Computed values

r2SCAN+D3(BJ) predicts that orthorhombic ordered HgBr₀.₂₅Cl₁.₂₅I₀.₅ (Fmm2, orthorhombic) has an energy of formation of -0.71 eV/atom.
DFT-PBEsol predicts that In2GaAlAsSb3 (Cm) has an energy of formation of -0.13 eV/atom.
mBEEF predicts that monoclinic SnIrTe₄ (C2/m, monoclinic) (+1.5% uniaxial strain parallel to [001]) has a density of states within about 0.2 eV of the Fermi level of 0.450 states/eV per atom.
DFT-PBEsol gives fcc platinum a phonon-limited resistivity at 300 K of 7.7 μΩ cm. Experimentally, Pt (Fm-3m) has a resistivity of 10.7 μΩ cm (bulk value).